Simulation summary

With r²SCAN+rVV10, we obtain for W substituting for Hf at the 180° domain wall on (100) in ferroelectric orthorhombic (Pca2_1) HfO₂ (reversed-tetragonal wall with registered polar layers, Q = +2, defect located at (0, 0, 0) in the non-polar parent's cell, one defect per 51 Å² of domain wall, DW motion with oxygen crossing the cation layer) (remark: not checked against measurements; uncorrected for its images' field, which can attract the wall) a barrier for the wall to step through the defect (easier direction) of 0.185 eV, a barrier for the wall to step through the defect (harder direction) of 0.285 eV, a highest overall climb for the wall to pass the defect (easier direction) of 0.254 eV and a highest overall climb for the wall to pass the defect (harder direction) of 0.285 eV.
Calculations on La substituting for Hf at the 180° domain wall on (010) in ferroelectric orthorhombic (Pca2_1) HfO₂ (tetragonal-preserving, in-register wall, +1% biaxial strain normal to the polar direction, q=-1, defect at (0, 0, 0) in non-polar parent coordinates, wall area per defect 53 Å², wall migration with each O confined to its cation tetrahedron) with PBEsol on r²SCAN+rVV10 geometries (remark: not checked against measurements; uncorrected for its images' field, which can attract the wall) yield a barrier for the wall to step through the defect (easier direction) of 0.206 eV, a barrier for the wall to step through the defect (harder direction) of 0.363 eV, a highest overall climb for the wall to pass the defect (easier direction) of 0.510 eV and a highest overall climb for the wall to pass the defect (harder direction) of 0.539 eV.
Calculations on Li in place of Al at the 180° domain wall on (10-10) in wurtzite AlN (the zigzag inversion boundary IDB*, charge -2, one defect per 185 Å² of wall, wall moving held flat) with r²SCAN+rVV10 (remark: not checked against measurements; uncorrected for its images' field, which can attract the wall) yield a barrier for the wall to step through the defect (easier direction) of 4.733 eV, a barrier for the wall to step through the defect (harder direction) of 5.193 eV, a highest overall climb for the wall to pass the defect (easier direction) of 6.300 eV and a highest overall climb for the wall to pass the defect (harder direction) of 6.300 eV.